Computed values

At the HSE06 on r²SCAN geometries level, an O atom (bonded to 2 Ga and 1 Zn; 3.00 Å from the defect) at an O vacancy (charge +2; the missing O was bonded to 2 Ga and 3 Zn; nearest metals Zn at 2.1 Å, Ga at 2.2 Å, Zn at 2.4 Å, Zn at 2.4 Å and Ga at 2.8 Å) in InGaZnO$_{4}$ (amorphous, low density, 5.53 g/cm³) (remark: such values missed their lab check; a learned potential made the glass; includes a lasting rearrangement of the glass) shows a quadrupole coupling C_Q of ¹⁷O of 4.94 MHz.